At the HSE06 level, the Mg5Sn2 (010) surface (Ibam, #72) (14.1 Å slab) shows a calculated bandgap energy of 0.00 eV.

At the r²SCAN level, InGa2P3 (C2/m) shows a calculated bandgap energy of 0.83 eV.

At the GGA-PBEsol level, Zr2CoRh2Ni3 (F222, #22) shows a calculated bandgap energy of 0.00 eV.

According to GW (G0W0@HSE06), B3AlNAsP2 (Pm, #6) has a calculated bandgap energy of 1.21 eV.

At the HSE06 level, TaIr2RuSi2 (I4mm, #107) shows a calculated bandgap energy of 0.00 eV.

According to r²SCAN, YSc2N3 (Pmmn) has a calculated bandgap energy of 0.40 eV.

At the r²SCAN level, the ZrWMoN2 (010) surface (Cc, #9) (10.4 Å slab) shows a calculated bandgap energy of 0.00 eV.

At the r²SCAN level, In4AlAs3Sb2 (Cm, #8) shows a calculated bandgap energy of 0.00 eV.

According to DD-PBE0, CsPbInBr4Cl2 (C2, #5) has a calculated bandgap energy of 4.87 eV.

At the GGA-PBEsol level, a (100) film of FeNi4 (approximately 7 Å thick, {211} in cubic notation, with palladium replacing the outermost nickel) shows a calculated bandgap energy of 0.00 eV.

At the HSE12s level, the Ti3In2 (0001) surface (R-3m, #166) (4.9 Å slab) shows a calculated bandgap energy of 0.00 eV.

According to rev-vdW-DF2, Zr2SnS2Se4 (Cm) has a calculated bandgap energy of 0.19 eV.

According to HSE03, the Be2Ru (10-10) surface (P63/mmc, #194) (3.7 Å slab) has a calculated bandgap energy of 0.00 eV. In experiments on bulk Be2Ru (phase not stated), the band gap is 0 eV (a metal, no gap).

According to HSE06, the Sc4RhPd2Au (10-10) surface (R-3m, #166) (5.3 Å slab) has a calculated bandgap energy of 0.00 eV.

At the HSE06 level, the (10-10) surface of NiPbF6 (R-3) (4.5 Å film) shows a calculated bandgap energy of 3.88 eV.

According to HSE06, La3Y2Au3 (Immm, #71) has a calculated bandgap energy of 0.00 eV.